Simulation summary

YGa2AlN4 in Pmm2 by TPSS → computed VBM–CBM gap 1.60 eV
BiBr₄Cl₂InRb₂ in P1, #1 by r²SCAN → computed VBM–CBM gap 1.73 eV
LuNaO₂ in R3m, #160 by vdW-DF2 → computed VBM–CBM gap 3.30 eV
BiBrCa₄ClP in P2/m, #10 by MS-B86bl → computed VBM–CBM gap 1.06 eV